crystal	space group	system	functional	remark	result
SiO2(101) (α-cristobalite, single SiOH: 4.9 nm⁻²)	-	C atom (in a molecule with no bond to the surface; bonded to 3 C and Ir) of intact adsorbed (1,5-cyclooctadiene)(ethylcyclopentadienyl)iridium, coverage 0.61 per nm²	r2SCAN on r2SCAN+rVV10 geometries	-	Bader charge on C in the ground state -0.01 e; Bader charge on core-ionised C, counting the hole's positive charge -1.20 e; ΔN_Bader of the adsorbate (core-hole state minus ground state, overestimates charge transfer) 0.06
amorphous InGaZnO4 bearing 6.9 OH groups per square nanometer	-	B atom (in BClHO; bonded to O and Cl, and to O of the surface) of the adsorbed product of the step O-BCl2* + H2O → O-BCl(OH)* + HCl (earlier: BCl3 binds at O-H and loses Cl as HCl), coverage 0.86 per nm²	r2SCAN on r2SCAN+rVV10 geometries	one small patch, and a learned potential made the glass; the surface is metastable, as it has a lower form; the product may have lower forms	Bader charge on B in the ground state 2.26 e; Bader charge on core-ionised B, counting the hole's positive charge 1.68 e; ΔN_Bader of the adsorbate (core-hole state minus ground state, overestimates charge transfer) 0.57
amorphous phase of In-Ga-Zn-O with 3:2:1 cation stoichiometry	-	O atom (bonded to 3 In and 1 Zn; 3.15 Å from the defect) at an O vacancy (charge +2; the missing O was bonded to 2 In, 1 Ga and 1 Zn; nearest metals In at 2.3 Å, In at 2.3 Å, Ga at 2.3 Å, Zn at 2.4 Å and Ga at 3.6 Å)	r²SCAN	such values missed their lab check; a learned potential made the glass; includes a lasting rearrangement of the glass	oxygen-17 quadrupolar coupling C_Q -4.37 MHz; electric-field-gradient (EFG) asymmetry η 0.42
Ge–O bond cleavage by aqueous F⁻ in Ge(OH)F2-OSiH3 (a cluster model of SiGe oxide)	-	3 further explicit waters, etchant at 1 mol/L, associative path	r2SCAN-D4/SMD//B3LYP-D4	this method missed its lab check	largest free energy barrier at 25 °C measured from the reactants or any preceding minimum 25.7 kJ/mol; log10 of the per-bond transition state theory rate in s⁻¹ at 25 °C in 1 M etchant 8.3
MoP (molybdenum phosphide)	P-6m2	iron diffusion via vacancies, on Mo's site, paired with a vacancy of Mo	r²SCAN	this method missed its lab check	activation energy of diffusion at a fixed vacancy concentration 3.75 eV
interfacial Mg in coherently matched Rh(111)/Ru(0001)	-	one solute atom per 0.75 nm², matched at 1:1 surface cells, rotated by 0°, Ru strained by -0.6% and -0.6%	PBEsol	the same calculation in r2SCAN missed its lab check; an idealized interface, with no sites tried inside the Ru; the conductor would break within itself first	effect of solute on work of separation, per solute atom, Rice-Wang (positive = cohesion-enhancing, negative = embrittling), Rh-side fracture surface carrying the solute -0.78 eV
amorphous In2O3	-	In atom (bonded to 6 O; 3.59 Å from the defect) at an O vacancy holding one H (charge +1; as H on metal; the missing O was bonded to 4 In; nearest metals In at 1.9 Å, In at 2.2 Å, In at 2.2 Å, In at 2.7 Å and In at 3.4 Å)	r²SCAN	such values missed their lab check, which had only other elements; a learned potential made the glass; the sign means little, as η is near 1	¹¹⁵In NMR quadrupolar coupling parameter C_Q 128 MHz; electric-field-gradient (EFG) asymmetry η 0.92
wurtzite gallium nitride	-	substitutional chromium impurity at the gallium site, charge -1, spin 2, about C3v symmetry	DD-PBE0 on HSE06 geometries	-	total spin population on the Cr atoms 3.58 electrons; total spin population on the Ga atoms 0.17 electrons; total spin population on the N atoms 0.25 electrons
pre-reaction complex of the gas-phase protolysis GeH2(OH)2 + H2O → GeH(OH)3 + H2	-	singlet	PBE0-D3(BJ)//ωB97X-D3(BJ)	not checked against measurements	ΔH(298 K) relative to separated reactants -28.8 kJ/mol
amorphous In-Ga oxide (In:Ga = 1:2)	-	Ga atom (bonded to 4 O; 3.19 Å from the defect) at an O vacancy holding two H (charge +2; as one H on metal and a hydroxyl; the missing O was bonded to 2 In and 1 Ga; nearest metals Ga at 1.9 Å, In at 2.7 Å, Ga at 3.0 Å, Ga at 3.2 Å and In at 3.4 Å)	r²SCAN	such values missed their lab check; a learned potential made the glass	⁷¹Ga QCC (C_Q) 13.1 MHz; electric-field-gradient (EFG) asymmetry η 0.89
reactant-side complex (gas-phase ligand exchange, TaH2Cl3 + AlH3 → TaH3Cl2 + AlH2Cl)	-	singlet	ωB97X-D3(BJ)	-	entropy with respect to the infinitely separated reactants (298 K, 1 bar) -148.1 J/(mol K); Ta···Al separation in the additional bonding contact between the reactants 2.80 Å; Mayer bond order (MBO) of the additional Ta–Al bond linking the reactants 0.45; H···Al separation in the additional bonding contact between the reactants 1.72 Å; Mayer bond order (MBO) of the additional H–Al bond linking the reactants 0.40; sum of Hirshfeld charges on the atoms of the first reactant 0.02 e
wurtzite aluminum nitride	-	pair made of a substitutional hafnium impurity at the aluminum site and a substitutional hafnium impurity at the aluminum site, charge -1, spin 1/2, about Cs symmetry, nucleus: Al with 4 N at 1.83 to 1.91 Å, 3.01 Å from the atom with the most spin	HSE06	the isotropic part lacks core polarization	²⁷Al Fermi contact coupling A_iso 9.45 MHz; ²⁷Al anisotropic hyperfine constant b (A∥ = a + 2b) 1.49 MHz
GaAlAs2:Te (P-4m2, [Te] = 6.8×10²⁰ cm⁻³, 3.12% of As sites)	-	ordered alloy, periodic array of neutral dopants, at the undoped r2SCAN lattice, no spin-orbit coupling	HSE06 on r2SCAN geometries	this method missed its lab check; the sampled k-points may miss some valleys	EF − EV 2.202 eV; increase in the optical gap ΔEg,opt 0.335 eV; conduction-electron optical mass m_opt 0.323 m0; ħω_p 1.71 eV
amorphous In-Ga-Zn oxide (In:Ga:Zn = 1:2:1)	-	Ga atom (bonded to 5 O; 3.63 Å from the defect) at an O vacancy (charge 0; the missing O was bonded to 1 In and 2 Zn; nearest metals Zn at 1.6 Å, In at 1.6 Å, Zn at 1.9 Å, Ga at 3.4 Å and Ga at 3.6 Å)	r²SCAN	not checked against measurements; a learned potential made the glass; with the core hole its sign may differ	Ga 1s XPS binding energy shift (initial-state approximation) referenced to the mean of all Ga sites in the defect-free film -0.28 eV; initial-state ΔBE(Ga 1s) vs. the same atom without the defect 0.10 eV
a 6-atom In cluster on bare InP(110)	-	unreacted with the surface	r2SCAN+rVV10	this method missed its lab check; the flat form isn't level	ΔE(upright or heaped − flat-lying) 0.54 eV
amorphous In-Zn-O with In:Zn = 5:1	-	In atom (bonded to 6 O; 2.95 Å from the defect) at interstitial H (charge -1; as a hydroxyl; nearest metals In at 2.6 Å, In at 2.6 Å, In at 2.7 Å, Zn at 2.9 Å and In at 2.9 Å)	LAK on r2SCAN geometries	such values missed their lab check, which had only other elements; a learned potential made the glass; it may ionize in a larger cell; metals trap two of the electrons, and in HSE06 such forms are almost never as stable as charge +1; includes a lasting rearrangement of the glass	¹¹⁵In NMR quadrupolar coupling parameter C_Q -115 MHz
amorphous In-Ga-O with In:Ga = 1:1	-	Ga atom (bonded to 4 O; 3.58 Å from the defect) at an O vacancy (charge +2; the missing O was bonded to 2 In and 1 Ga; nearest metals In at 2.1 Å, In at 2.7 Å, Ga at 3.0 Å, Ga at 3.0 Å and Ga at 3.2 Å)	HSE06 on r2SCAN geometries	such values missed their lab check; a learned potential made the glass; includes a lasting rearrangement of the glass	⁷¹Ga QCC (C_Q) -17.2 MHz
zinc-blende GaAs	F-43m	F on As's site, net spin 0 μB at charge +2 and 1 μB at charge +1	r²SCAN	one charge is never the lowest (negative U); such energies were too low in their lab check	vertical PL energy, conduction band electron captured by the defect at q = +2 0.13 eV; vertical optical transition energy for electron ionization at q = +1 0.95 eV; E_opt (vertical), hole photoionization to the valence band from charge +2 0.83 eV
wurtzite zinc oxide	P6_3mc	pair made of a substitutional indium impurity at the zinc site and a substitutional copper impurity at the zinc site, in its lowest form at each charge	HSE06	its two charges lie on unlike sites or axes; not checked against measurements	trap level Et − Ev (+/0) 2.32 eV; d(ET − EV)/dp, +1/0 level 2 meV/GPa; rate of change with pressure of EC − ET for the (+1/0) level 14 meV/GPa
O interstitial near the amorphous HfO2/amorphous InGa3Zn2O8 interface	-	0.3 Å into the amorphous InGa3Zn2O8 from interface 1, bonded to 1 O + 2 Zn at charge +1, bonded to 2 Hf + 2 Zn at charge -2	TASK	one site in one model; the glass itself may hold the carrier; not converged with the cell's size; the same calculation in HSE06 missed its lab check	(+1/0) charge transition level above the VBM of amorphous InGa3Zn2O8 0.87 eV
atomic Al adsorbed on Al-terminated Al3Ti(110) precovered with 5.7 Al(CH3) per nm²	-	1.4 nm² cell	rev-vdW-DF2	this method missed its lab check on clean surfaces; the layer rearranges into a lower form than its reference; the search may have missed a lower arrangement of the layer	formation energy relative to the Al bulk phase -0.19 eV; adsorption energy difference from the bare surface (positive if weaker) -0.21 eV
adsorbed C atom on O-precovered Mo(321), O precoverage 18.9 × 10¹⁴ cm⁻²	-	1.11 nm² cell	rev-vdW-DF2	the surface itself rearranges; the layer rearranges into a higher form than its reference, and a lower one may exist; the layer has a lower arrangement that the search missed; may include a further rebuilding of the surface	shortest C–Mo bond length between adsorbate and surface 2.12 Å
amorphous In-Ga-Zn oxide (In:Ga:Zn = 5:1:6)	-	O atom (bonded to 3 In at 2.06 to 2.12 Å), defect-free, quenched sample 7	r2SCAN with semicore states	such values missed their lab check; a learned potential made the glass	oxygen-17 quadrupolar coupling C_Q 5.04 MHz
cassiterite (tin dioxide)	-	substitutional platinum impurity at the tin site, net spin 1 μB at charge +1 and 0 μB at charge 0	HSE06	such values missed their lab check	luminescence band width at 0 K for capture of an electron by the defect with charge +1 0.51 eV
WC (tungsten carbide)	P-6m2	interstitial sulfur diffusion, at rest S takes a site of C and pushes that atom out	r2SCAN+rVV10 on rescaled r2SCAN geometries	not checked against measurements; the small cell strains the saddle, raising its energy; a lower path may have been missed	Em (3D diffusion, without ZPE) 5.10 eV; migration energy Em for three-dimensional diffusion including r2SCAN ZPE 5.10 eV
dissociation of adsorbed AlH(CH3)2 into adsorbed AlH(CH3) and CH3 on the Al/Ni-terminated NiAl(110) surface already bearing 7.5 CH3 per nm²	-	0.94 nm² cell	optB88-vdW//rev-vdW-DF2	the same calculation in rev-vdW-DF2 missed its lab check on clean surfaces' barriers; the layer rearranges into a lower form than its reference; the barrier may be far too high, as the path may not begin at the reactant's lowest pose; counts from the reactant's rearranged layer; the top may be too high, as its layer is in a higher form than the reactant's	reverse Ea relative to isolated adsorbed products 0.98 eV
bare (-111) surface of monoclinic HfO2	-	Cl atom (in Cl3Ge; bonded to Ge, and to Hf of the surface; one of 2 alike) of reacted GeCl4 (split into Cl3Ge (on Hf and O) and Cl (on Hf)), coverage 0.76 per nm²	PBEsol ΔSCF on r2SCAN+rVV10 geometries	not checked against measurements; other products may be lower	ΔBE(Cl 2p3/2) vs. Cl bonded to Ge in GeCl4(g) -0.99 eV
N_O with an additional H near the a-SiO2/a-InGaZnO4 interface, model 2	-	3.5 Å into the amorphous InGaZnO4 from interface 2	HSE06	one site in one model; includes a wider rearrangement of the stack; the passivant doesn't stay bonded at the defect; its depth differs with its charge; not checked against measurements	hydrogen binding energy (positive when bound, relative to the free atom) for a charge-conserving reaction at q = +3 3.47 eV
N dangling bond (backed by three Ga) near the interface of Si3N4 on GaN(1-100)	-	1.1 Å into the GaN from interface 2	TASK	one site in one model; the same calculation in HSE06 failed its lab check on Si and SiC	energy of the 0/-1 transition level relative to the valence-band edge of GaN 1.04 eV
Ge(111), with one H on each top Ge atom	-	etch step (*Ge)SiH2F + HF(g) + H2O(g) → *GeH + H2O(g) + SiH2F2(g) (HF breaking the last Si-Ge back bond, with H2O as the proton's relay), 1.25 nm² cell	HSE06-D3(BJ)//r2SCAN+rVV10 with a ωB97M-V cluster correction	r2SCAN+rVV10 missed its lab check on barriers	activation energy Ea with respect to the adsorbed reactant state 0.82 eV; barrier height relative to the separated reactants 0.11 eV; E(TS) − E(adsorbed products) 1.71 eV
lone Mo adatom on the Pb-alloyed Al(111) surface, with Pb in 25% of top-layer sites	-	-	RPBE	the same calculation in r2SCAN+rVV10 missed its lab check on metal adatoms; the adatom is metastable, as it's lower once it enters or rearranges the surface; functionals disagree on its spin; the added element's arrangement is assumed	Ead, free-atom reference (negative for exothermic adsorption) -3.375 eV
single Ag atom adsorbed at a close-packed step of Au(100)	-	-	transition-state theory on PBEsol with r2SCAN+rVV10's prefactor	the same calculation in r2SCAN+rVV10 missed its lab check on barriers	per-path rate constant for hopping along the foot of the step at 25 °C 740000 s⁻¹; per-path rate constant for hopping along the foot of the step at 100 °C 1.6e+07 s⁻¹; per-path rate constant for hopping along the foot of the step at 250 °C 5.1e+08 s⁻¹; per-path rate constant for hopping along the foot of the step at 400 °C 3.5e+09 s⁻¹